{"formula": "Sr2SbAsO6", "sg": "C2/m", "xc": "HSE12s", "remark": "doubtful: it includes the strain energy of another functional's geometry", "mixing enthalpy with respect to C2/m SrSbO3 and C2/m SrAsO3 [meV per atom]": -0.346}